Calculated properties

WRe₂Se₄ (P-1, No. 2), temperature: 300 / Boltzmann equation in PET-MAD, on a structure that the potential relaxed and DFT didn't / mean phonon thermal conductivity κph at 300 K from the Peierls-Boltzmann equation with a learned interatomic potential 5.74 W/m-K / lattice thermal conductivity (LTC) along the highest-LTC direction, MLFF-based BTE, 300 K 6.07 W/m-K / MLIP-BTE phonon thermal conductivity at 300 K, minimised over all directions 5.41 W/m-K / ratio of maximum to minimum directional lattice thermal conductivity at 300 K from the Boltzmann transport equation with a machine learning interatomic potential 1.12 / Tr(κL)/3 of the isotope-pure crystal at 300 K from the phonon Boltzmann equation with an ML interatomic potential 5.82 W/m-K / average phonon linewidth-to-frequency ratio at 300 K from the Boltzmann transport equation with a machine-learned interatomic potential 0.72 %
AuSi₂Sb₃ (Cc, No. 9) / r²SCAN / mean atomic volume 28.1 A^3/atom
CuSi2BAs4 (I-4) / r²SCAN / calculated direct band gap 0.54 eV
scheelite SrWO4 (I41/a), temperature: 300 / Boltzmann equation in the hybrid HSE06 / average lattice thermal conductivity at 300 K from the Boltzmann transport equation (HSE06) 2.59 W/m-K / lattice thermal conductivity along the least conductive direction at 300 K (BTE, HSE06) 2.55 W/m-K / ratio of largest to smallest principal lattice thermal conductivity at 300 K from the phonon Boltzmann equation at the HSE06 level 1.02 / mean relative phonon linewidth at 300 K (HSE06) 2.4 % / coherence fraction κC/κL at 300 K (HSE06, BTE) 9.49 %; vs measured: thermal conductivity 3 W/(m K) (single crystal, 298 K)
chalcopyrite BeSnAs₂ / HSE / calculated E_gap 1.34 eV
LiScBi (F-43m, No. 216) / r²SCAN / net magnetization 0.00 μ_B/atom
Ga₇Ti₂V₇O₃₂ (P1, No. 1) / Meep, on r2SCAN with the gap of HSE06 / polarization extinction ratio (PER) of the wire grid at 193 nm 51.3 dB / transmission of the wire grid at 193 nm 28 %
CuNOF₄ (P2₁/m, No. 11) / r2SCAN+rVV10 / K0 48 GPa
GaAl3O6 (R3), temperature: 300, grain: 20 / Boltzmann equation in r2SCAN / lattice thermal conductivity (κxx + κyy + κzz)/3 at 300 K (r2SCAN, BTE) 18.58 W/m-K / κ_lat along the lowest-conductivity axis (T = 300 K, BTE, r²SCAN) 18.10 W/m-K / max-to-min anisotropy ratio of the phonon thermal conductivity at 300 K from r²SCAN BTE calculations 1.08 / average frequency-normalised phonon linewidth at 300 K (Boltzmann transport, r2SCAN) 1.01 % / off-diagonal share of the lattice thermal conductivity at 300 K from r2SCAN Boltzmann transport 2.42 % / mean phonon thermal conductivity κph at 300 K and 20 nm grain size calculated with the r2SCAN functional 5.9 W/m-K
La₂Cu₃Ga₅ (P4mm, No. 99) / r²SCAN / mean atomic volume 18.7 A^3/atom
Be₅O₂N₂ (P6₃/mmc, No. 194) / r²SCAN / electronic contribution to the dielectric constant from r2SCAN 3.63
Sr3UO6 (P21/c), (110) surface / r²SCAN / γ_surf 1.00 J/m2
PbTi₃O₇ (I-4m2, No. 119) / r2SCANh (remark: without LO-TO splitting) / top zone-centre optical mode 650 cm-1
rock-salt TiN (Fm-3m, No. 225) / r²SCAN / mass per unit volume 5.42 g/cm3 / energy relative to competing phases -66 meV/atom / cohesive energy Ec 6.67 eV atom⁻¹ / Fermi-level density of states 0.41 per eV per atom; vs measured: density 5.43 g/cm³ (theoretical density), cohesive energy 6.7 eV per atom (rock-salt)
Ba2Bi3 (I-43d) / r²SCAN / net magnetization 0.00 μ_B/atom
orthorhombic Bi₄Ti₃O₁₂ (Aea2, No. 41) / Meep, on r2SCAN with the gap of HSE06 / polarization extinction ratio (PER) of the wire grid at 248 nm 14.6 dB / transmission of the wire grid at 248 nm 45 %